{"compound": "Ba3Zr2SnO9", "space_group": "P4/mmm", "method": "MACE-MPA-0 (machine-learned potential)", "E_f [eV/atom]": -3.03}
{"compound": "MnNiP", "space_group": "P-62m", "method": "MS2", "magnetic moment per atom [μB/atom]": 0.86}
{"compound": "Zn6HgBeS8", "space_group": "P3m1, trigonal", "method": "PET-MAD-S 1.6 (machine-learned potential)", "mean atomic volume [Å^3/atom]": 19.7}
{"compound": "2H-carborundum", "space_group": "P6_3mc, hexagonal", "system": "started as wurtzite", "method": "DFT (PBEsol)", "energy relative to the R3m phase [meV per atom]": 3.06}
{"compound": "TaLaCl8", "space_group": "P2, monoclinic", "method": "PBE+D3(BJ)", "remark": "doubtful", "CBM effective mass [m₀]": 2.94}
{"compound": "tin(II) oxide", "system": "sheet, +1% uniaxial strain along a shortest lattice vector, other dimensions held", "method": "r2SCAN meta-GGA", "ionisation energy [eV]": 5.75}
{"compound": "ScAlIn2O6", "space_group": "R3", "system": "-4.5% uniaxial strain along [0001], other dimensions held", "method": "DFT (PBE)", "CBM effective mass [m₀]": 0.33}
{"compound": "Al2GaB2N5", "space_group": "Cm, monoclinic", "system": "+1% uniaxial strain along [001]", "method": "SevenNet-l3i5 (machine-learned potential)", "strain energy [meV per atom]": 0.786, "longitudinal stress in uniaxial tension (+) or compression (−) [GPa]": 2.885}
{"compound": "hcp La", "space_group": "P63/mmc", "system": "started as hcp", "method": "rSCAN", "density of states within about 0.2 eV of the Fermi energy [states/eV per atom]": 1.789, "mean Fermi velocity ⟨v_F⟩ [10⁵ m/s]": 3.831}
{"compound": "MoZrTeO8", "space_group": "P3m1, trigonal", "method": "r2SCAN meta-GGA", "remark": "doubtful: it includes the strain energy of another functional's geometry", "E_f [eV/atom]": -2.08}
{"compound": "CuPt-ordered Ga2PAs", "space_group": "R3m, rhombohedral", "method": "DFT-LDA", "mean atomic volume [Å^3/atom]": 20.9}
{"compound": "InLiO", "space_group": "P4/mmm", "system": "+1% biaxial strain in the (001) plane", "method": "DFT-LDA", "remark": "without LO-TO splitting", "highest phonon wavenumber at q = 0 (without LO–TO splitting) [cm-1]": 383}
{"compound": "Co8Nb3Ta", "space_group": "R3m, rhombohedral", "system": "-1% biaxial strain in the (0001) plane", "method": "DFT (PBE)", "a [Å]": 4.704, "cell length c [Å]": 23.44, "mass density [g/cc]": 10.33, "mean NN distance [Å]": 2.485, "shortest Ta–X distance (X in the first shell) [Å]": 2.748, "maximum first-shell bond length around tantalum [Å]": 2.922}
{"compound": "MoHf5C4", "space_group": "P-3m1, trigonal", "system": "at 6 GPa", "method": "vdW-DF-cx", "density of states within about 0.2 eV of the Fermi energy [states/eV per atom]": 0.367}
{"compound": "RbCsI8", "space_group": "Pc, monoclinic", "system": "+1% biaxial strain in the (001) plane", "method": "DFT (PBE)", "a [Å]": 10.83, "b-axis lattice constant [Å]": 9.226, "cell length c [Å]": 11.39, "mass density [g/cc]": 3.892, "mean NN distance [Å]": 3.104, "shortest I–X distance (X in the first shell) [Å]": 2.834}
{"compound": "PdPtSi2", "space_group": "Pmc2_1, orthorhombic", "method": "SevenNet-0 (machine-learned potential)", "mean atomic volume [Å^3/atom]": 15.3}